Computed values

1. CsMgNbO$_{4}$ [F$\bar{4}$3m]: DFT-r2SCAN bulk modulus B$_{0}$ 65 GPa
2. Mg$_{2}$HfN$_{2}$ [P$\bar{3}$m1]: vdW-DF-cx formation energy from the elements -1.21 eV atom⁻¹
3. TbNiSb(100)/barium stannate (100) stack: r²SCAN+rVV10 with HSE06 band edges (remark: 4f levels left out) VBM of TbNiSb relative to BaSnO$_{3}$ 3.39 eV, CBM of TbNiSb relative to BaSnO$_{3}$ 1.25 eV
4. monolayer gallium(II) sulfide/niobium diselenide interface: r²SCAN+rVV10 ideal work of separation (unrelaxed) 0.259 J/m^2, interface distance d 3.34 Å, work function Φ of the contact 5.79 eV, ΔE$_{vac}$ on adding the sheet -0.233 eV
5. potassium chloride (100)/InGaSb$_{2}$(100) [zincblende (110)] stack, fit 2: r²SCAN+rVV10 with HSE06 band edges VBM of KCl relative to InGaSb$_{2}$ -3.88 eV, CBM of KCl relative to InGaSb$_{2}$ 2.61 eV
6. interface of indium arsenide with Al$_{0.3125}$In$_{0.6875}$As grown on In$_{0.75}$Al$_{0.25}$As(001): HSE06 + spin-orbit coupling CBM of Al0.3125In0.6875As relative to InAs 0.417 eV, VBM of InAs relative to Al0.3125In0.6875As 0.205 eV, calculated band gap of InAs 0.316 eV, calculated band gap of Al0.3125In0.6875As 0.938 eV
7. I4/mmm MoSi2(001) on Fm-3m K2Te(110): r²SCAN+rVV10 smallest cross-interface atomic separation 2.75 Å, interface dipole 1.93 eV
8. monolayer platinum diselenide/iridium(111) interface: r²SCAN+rVV10 ideal work of separation (unrelaxed) 1.65 J/m^2, interface distance d 2.32 Å, work function Φ of the contact 5.63 eV, ΔE$_{vac}$ on adding the sheet -0.538 eV
9. lutetium borate [P3$_{1}$]: DFT-r2SCAN net spin moment 0.00 μB per atom
10. silicon(100) on a SrZnF$_{4}$(001) substrate: r²SCAN+rVV10 ideal work of separation 1.17 J/m^2, smallest cross-interface atomic separation 1.66 Å, interface dipole 0.701 eV
11. tantalum dioxide (100) on hexagonal boron nitride (0001): r²SCAN+rVV10 with HSE06 band edges (remark: this method failed a lab check: a barrier's change between two metals on one substrate) n-type SBH 3.38 eV, p-type SBH 2.14 eV
12. Fm-3m NaCl(100) on I41/a BaMoO4(001): r²SCAN+rVV10 with HSE06 band edges VBM of NaCl relative to BaMoO$_{4}$ 0.173 eV, CBM of NaCl relative to BaMoO$_{4}$ 1.33 eV
13. tin disulfide (0001) on a zinc orthostannate (101) [spinel (111)] substrate: r²SCAN+rVV10 ideal work of separation 0.598 J/m^2, smallest cross-interface atomic separation 2.21 Å, interface dipole -0.0122 eV
14. HoRh(110) on an aluminum nitride (11$\bar{2}$0) substrate, fit 2: r²SCAN+rVV10 (remark: this method failed a lab check: work of separation) ideal work of separation 2.00 J/m^2
15. sodium magnesium fluoride (010)/calcium titanate (010) stack: r²SCAN+rVV10 with HSE06 band edges VBM of NaMgF$_{3}$ relative to CaTiO$_{3}$ -3.87 eV, CBM of NaMgF$_{3}$ relative to CaTiO$_{3}$ 1.82 eV
16. rhombohedral alumina(0001)/iron diphosphide (010) stack: r²SCAN+rVV10 with HSE06 band edges VBM of Al$_{2}$O$_{3}$ relative to FeP$_{2}$ -1.42 eV, CBM of Al$_{2}$O$_{3}$ relative to FeP$_{2}$ 5.16 eV